Computed values

## gas-phase reaction AlCpMe2 → AlMe2 + Cp
CCSD(T)//PBE0-D3(BJ) results
remark: not checked against measurements
bond dissociation enthalpy (BDE) at 298 K: 333.9 kJ/mol

## GaN(000-1) surface with hydrogen adatoms, reaction Mg(C5H5)2(g) + H* → MgC5H5* + C5H6(g) (exchange with a surface group; the molecule's C atom bonds to the surface group's H atom, and the rest of the molecule stays on the surface) at a surface N atom, H on 3 of every 4 surface atoms, 1.05 nm² slab cell
r2SCAN+rVV10 results
remark: not checked against measurements
reactant adsorption energy (negative if bound): -0.86 eV
overall reaction energy, from separated reactants to separated products: 0.07 eV
pre-desorption reaction energy, from separated reactants to adsorbed products: 0.36 eV

## Ruddlesden-Popper Sr4Ti3O10 with 1 Ti replaced by Zr per 2 formula units, C2/m, cell relaxed at zero pressure
HSE06 on r2SCAN+rVV10 geometries results
remark: not checked against measurements
calculated bandgap energy: 3.46 eV

## one Cu atom on defect-free freestanding single-layer 1H-WS2
rev-vdW-DF2 on r2SCAN+rVV10 geometries results
remark: not checked against measurements
penetration barrier through the sheet from the landing site: 4.66 eV

## HO2⁻ oxidation of the germanium–hydrogen bond of Ge(GeH3)2F-H, a cluster representing germanium, in aqueous medium, microsolvated by 3 additional H2O, c(etchant) = 1 mol/L, oxidation in multiple steps
r2SCAN-D4/SMD//B3LYP-D4 results
remark: this method missed its lab check; no saddle was found, so a constrained structure stands in for it
Gibbs energy of activation Δ‡G for TS1 measured from the isolated reactants (formation of the Ge-O bond, 25 °C): 15.6 kJ/mol

## amorphous In-Ga-Zn-O (In:Ga:Zn = 1:3:2), O atom (bonded to 1 In and 3 Zn; 2.80 Å from the defect) at an O vacancy holding one H (charge +1; as H on metal; the missing O was bonded to 2 Ga and 1 Zn; nearest metals Ga at 1.7 Å, Zn at 1.9 Å, Ga at 2.1 Å, Ga at 2.9 Å and In at 3.5 Å)
r²SCAN results
remark: not checked against measurements; a learned potential made the glass; without the cell's charged background, about 0.2 eV higher per unit of positive charge; with the core hole its sign may differ
ΔEB(O 1s, initial state) with respect to the pristine-film O average: 0.03 eV
initial-state O 1s core-level shift (CLS) from the same atom's binding energy in the pristine structure: 0.00 eV

## Nb in Im-3m, freestanding 0.67 nm thick membrane with (111) surface orientation, made, number of atomic layers N = 7
RPBE on rescaled r2SCAN geometries results
remark: not checked against measurements
formation energy per atom relative to the parent bulk crystal at 0 K: 0.764 eV atom⁻¹
energy relative to bulk, normalised to the nominal surface area (T = 0 K): 2.22 J/m^2

## wurtzite-structure ZnO with 4.17% of its cation sites occupied by Ca, zero external stress, single Zn46Ca2O48 SQS cell, lowest-lying free (unconstrained) switching path found, 48-f.u. cell
DFT-LDA results
remark: not checked against measurements
barrier height for polarization switching: 61.2 meV per formula unit

## ordered Hf0.5Zr0.5O2 in Pc, point defect Mn(Hf), alloy with ordered site occupancies, energetically preferred defect structure taken separately for each charge
DD-r2SCAN results
remark: the supercell may bias an open shell's anisotropy; not checked against measurements
strain derivative of the formation energy in charge state 0 under tensile biaxial strain in the (001) plane: 65 meV/%
formation energy change per unit tensile strain under [100] uniaxial stress, defect charge 0: -16 meV/%

## amorphous indium gallium zinc oxide (In:Ga:Zn = 2:1:3 in atomic ratio) with interstitial hydrogen, electron chemical potential at the CBM, ½H2 as the reservoir
r²SCAN results
remark: a learned potential made the glass; not checked against measurements; some of its traps are shallow in r2SCAN, and may ionise in a larger cell
σ of the defect formation energy E^f over all sampled sites for q = -1: 0.40 eV

## an O vacancy in amorphous In-Ga-Zn oxide (In:Ga:Zn = 1:3:6)
r2SCAN + transition-state theory results
remark: a learned potential made the glass; not checked against measurements
standard deviation over samples of the activation energy of the defect's diffusivity at charge +2, 100 to 400 °C: 0.29 eV

## the reaction SiBr2Cl2* → SiBrCl2* + Br* on Si-terminated tetragonal MoSi2(112)
harmonic transition-state theory on optB88-vdW//rev-vdW-DF2 results
remark: the same calculation in rev-vdW-DF2 missed its lab check on barriers
log10 kf(200 °C) in s⁻¹: 8.2
log10 kf(300 °C) in s⁻¹: 9.0
log10 kf(400 °C) in s⁻¹: 9.5
log₁₀(k_−1/s⁻¹), reverse step, per site with θ = 1 for each reacting adsorbate, T = 300 °C: -5.0
log10 of the fraction of gas-phase collisions with the surface that lead to reaction at 300 °C: -3.1

## non-crystalline In-Zn oxide of metal composition In:Zn = 1:2, Zn atom (bonded to 4 O; 2.54 Å from the defect) at an O vacancy (charge 0; the missing O was bonded to 2 In and 3 Zn; nearest metals Zn at 2.0 Å, In at 2.0 Å, Zn at 2.1 Å, In at 2.2 Å and Zn at 2.5 Å)
r²SCAN results
remark: not checked against measurements; a learned potential made the glass; it may ionize in a larger cell; with the core hole its sign may differ
ΔEB(Zn 1s, initial state) with respect to the pristine-film Zn average: 0.39 eV
initial-state Zn 1s core-level shift (CLS) from the same atom's binding energy in the pristine structure: -0.13 eV

## IrAl(110) surface (CsCl prototype) with one chlorine adatom per simulation cell, slab cell with in-plane area A = 101 Å^2
r²SCAN results
d(Al–Cl), mean over bonds between added atoms and substrate: 2.56 angstrom
d(Ir–Cl), mean over bonds between added atoms and substrate: 2.49 angstrom

## the reaction Si2Cl6* → 2 SiCl3* on Si-terminated PtSi(011) (axes b < a < c)
optB88-vdW//rev-vdW-DF2 results
remark: the same calculation in rev-vdW-DF2 missed its lab check; DFT didn't follow the whole path
barrier height from the adsorbed reactant to the transition state: 0.51 eV
Ea,app (from the gas-phase reactant): -0.16 eV

## fluorinated w-ZnO(10-10) (11.9 F/nm²), reaction Zn* + 2 F* + H2(g) → Zn vacancy + ZnHF(g) + HF(g) at a top Zn atom (originally bonded to 4 F and 1 O), cell area 1.34 nm²
r2SCAN+rVV10 results
remark: this method missed its lab check on which materials etch; the surface is metastable, as it has a lower form
overall reaction energy per atom removed: 3.01 eV